LiMg$_2$Ni(100) surface in Fm$\bar{3}$m, NM calculation / r²SCAN / surface energy γ 1.0 J/m2